Calculated properties

Mg incorporated on the Si sublattice where Si-terminated CoSi2(111) meets β-Si3N4(0001) in a coincidence lattice, substituting for Si 0.7 Å from the interface plane, one solute atom per 0.49 nm², matched at 4:1 surface cells, rotated by 0°, Si3N4 strained by -1.2% and -1.2% by DFT (r2SCAN) (remark: not checked against measurements; an idealized interface, with no sites tried inside the Si3N4; depends on the coverage, as the cell is narrow) → impurity segregation energy with respect to a substitutional lattice site in bulk CoSi2 (negative if bound) -0.60 eV